Calculated properties

HSEsol run on rhombohedral Sn₂Si₄CGe₅ (R3, rhombohedral) finished: density of electronic states g(E) within roughly 0.4 eV on either side of the Fermi level = 0.049 states/eV per atom
HISS run on monoclinic IrCo₇Ni₂ (1 0 0) surface (C2/m, monoclinic), 12.5 Å thick layer finished: magnetization M = 1.72 μB/atom
r2SCAN+SOC run on Y2Pt6P (R-3m), (10-11) surface, 14.0 Å film (remark: doubtful: it includes the strain energy of another functional's geometry) finished: E_surf = 1.46 J/m2
OFR2 run on V2Ru2Ga (Cmcm), (110) surface, 5.9 Å film (remark: doubtful: it includes the strain energy of another functional's geometry) finished: E_surf = 2.83 J/m2
GGA-PBEsol run on monoclinic ordered Cd₀.₈Zn₀.₂Te (Cm, monoclinic) (remark: without LO-TO splitting) finished: highest optical phonon frequency at Γ = 174 cm^-1
HSE06 hybrid DFT run on tetragonal HfRh₂Al₅ (1 0 0) surface (I4/mmm, tetragonal), 6.1 Å thick layer (remark: doubtful: it includes the strain energy of another functional's geometry) finished: E_surf = 2.03 J/m2
DFT-LDA run on trigonal Mo₃VS₅Se₃ (P3m1, trigonal) finished: density of electronic states g(E) within roughly 0.4 eV on either side of the Fermi level = 0.182 states/eV per atom, spin polarization ratio near the Fermi energy = -9.76 %, highest spin magnetic moment among all atomic sites = 0.734 μ_B
HSE06 hybrid DFT run on Sr2Sb2Te (I4/mmm), (101) surface, 8.3 Å film finished: theoretical minimum direct band gap = 0.580 eV
vdW-DF2 run on Hf5ZrSn2Ge (Amm2) finished: density of electronic states g(E) within roughly 0.4 eV on either side of the Fermi level = 0.565 states/eV per atom
r2SCAN+rVV10 run on trigonal Ag₂Mn₂TiSe₆ (P3̄1m, trigonal) finished: theoretical VBM–CBM gap = 0.00 eV
vdW-DF-cx run on TiSb2P2 (Amm2) finished: density of electronic states g(E) within roughly 0.4 eV on either side of the Fermi level = 0.470 states/eV per atom
HSE06 hybrid DFT run on TiNb2WC2 (Pm), N substituting for C (next to 5 Nb and 1 Ti), 1 in 8 finished: density of electronic states g(E) within roughly 0.4 eV on either side of the Fermi level = 0.292 states/eV per atom